First-principles data

[DFT-PBEsol] Ge3Si2Sn (P3m1): elastic modulus C33 = 145.9 GPa, elastic modulus C44 = 39.83 GPa, Poisson's ratio from the Hill-averaged bulk and shear moduli = 0.239, Vickers hardness (empirical model) = 6.539 GPa, vL (polycrystal) = 5.244 km s⁻¹, polycrystalline transverse sound velocity = 3.070 km s⁻¹